We ran LDA on La3In2 (space group I4/mmm) and found that its atomic volume is 29.2 Å^3/atom.